Calculated properties

compound & symmetry & case & method & remark & specific surface energy [J/m^2] \\
\hline
2H-tungsten sulfoselenide(0001) surface & - & - & r²SCAN+rVV10 & - & 0.21 \\
Ce2TaC2 & Immm & (012) surface & DFT-r2SCAN & - & 1.27 \\
BiSr4LiTe3(012) surface & Pmmn & - & DFT-r2SCAN & - & 0.51 \\
Ta3InC2S2 & P63/mmc & (0001) surface & DFT-r2SCAN & perhaps lowered by a distortion & 0.33 \\
TiAlO3(11-23) surface & R32 & - & DFT-r2SCAN & - & 1.62 \\
SrCaYTaO6 & P-1 & (110) surface & DFT-r2SCAN & - & 1.24 \\
KY3O4F2 & P-3m1 & (01-13) surface & r²SCAN+rVV10 & - & 0.95 \\
Zn4MgCu4Li6Si5S20(121) surface & I-4 & - & DFT-r2SCAN & - & 0.54 \\
ScYLa2O6(001) surface & P2_1/c & - & DFT-r2SCAN & - & 1.13 \\
PrNi4Ru & Cmmm & (010) surface & DFT-r2SCAN & - & 1.99 \\
Mo6LiNa3Se8(010) surface & P-1 & - & DFT-r2SCAN & may be polar & 0.56 \\
delafossite CuAlO2 & R-3m & (01-12) surface & r²SCAN+rVV10 & - & 1.31 \\
Cu23O12(001) surface & P222 & - & r²SCAN+U+rVV10 & - & 0.59 \\
Ru2BaP2(001) surface & I4/mmm & - & DFT-r2SCAN & - & 0.78 \\
Mo3Te4 & R-3 & (2-1-13) surface & r²SCAN+rVV10 & - & 0.55 \\
Cd8MoAs15(-111) surface & P1 & - & r²SCAN+rVV10 & - & 0.59 \\
Al2Ga4SbAs5(11-21) surface & P3m1 & - & r²SCAN+rVV10 & - & 0.78 \\
Al2Mg5Te8(112) surface & I-4m2 & - & r²SCAN+rVV10 & - & 0.43 \\
titanium monoantimonide(201) surface & P2_13 & - & DFT-r2SCAN & - & 1.09 \\
HfSc4N5(001) surface & I4/m & - & DFT-r2SCAN & - & 1.47 \\
MoAlSi & P3212 & (10-10) surface & DFT-r2SCAN & - & 2.23 \\
Co2LaSi2(100) surface & P2_1/c & spin polarisation off & DFT-r2SCAN & - & 1.73 \\
CdRbBrCl2(221) surface & P4/mbm & - & r²SCAN+rVV10 & - & 0.36 \\
Mg2BaN2(10-10) surface & P-3m1 & - & DFT-r2SCAN & - & 0.78 \\
Re2Nb3TiB4(113) surface & Amm2 & - & DFT (LDA) & - & 3.66 \\
W3CsS7(11-2) surface & C2 & - & r²SCAN+rVV10 & may be polar & 0.78 \\
SnRhSb(110) surface & F-43m & - & DFT-r2SCAN & - & 0.62 \\
AlBeCdAgS4(102) surface & I-4 & - & r²SCAN+rVV10 & - & 0.71 \\
Cu3Ge2Nb2O12(100) surface & Pn-3 & - & r²SCAN+U & may be polar & 1.39 \\
Au9Hf(31-1) surface & C2/m & - & DFT-r2SCAN & - & 1.03 \\
IrLa7O12(0001) surface & R-3 & - & DFT-r2SCAN & may be polar & 1.01 \\
IrSnZnMgSbO8(110) surface & P2_12_12_1 & - & DFT-r2SCAN & may be polar & 1.14 \\